reaction Rh(acac)(cod)* → Rh(cod)* + acac* on Rh(111) precovered with 5.7 CO per nm², 1.57 nm² cell, acac: acetylacetonate, cod: 1,5-cyclooctadiene
functional: r2SCAN+rVV10//rev-vdW-DF2
remark: the same calculation in rev-vdW-DF2 missed its lab check on clean surfaces' barriers; DFT didn't follow the whole path; the slab's lower magnetic state isn't used
reaction barrier measured from the adsorbed reactant: 0.59 eV
transition-state energy referenced to the vapor-phase reactant: -3.16 eV

H2O2* → OOH* + H* on EtCp-precovered Ir(111) (1.9 EtCp/nm²), 1.61 nm² surface supercell
functional: optB88-vdW//rev-vdW-DF2
remark: the same calculation in rev-vdW-DF2 missed its lab check on clean surfaces' barriers
reaction barrier measured from the adsorbed reactant: 0.39 eV